Calculated properties

Crystal; Symmetry; Method; Result
Pb₂Mg₂Rb₃Cs; Pm, no. 6; r2SCAN shifted to the HSE06 gap; "n(589 nm) at 52° from the a axis 2.46; index of refraction along b at a wavelength of 589 nm 3.12; refractive index n for 589 nm light polarised at 37° to the c axis 2.12"
MoCs₃Cl₆; P-31c, no. 163; r2SCAN+U+rVV10; E_f -1.91 eV/atom
Al₄AuNi; P4/mmm, no. 123; r2SCAN meta-GGA; incompressibility 118 GPa
PdIr₂Co; R-3m, no. 166; r2SCAN meta-GGA; "reflectance at 450 nm 69 %; reflectance at 550 nm 74 %; reflectance at 633 nm 78 %; reflectance at 650 nm 78 %"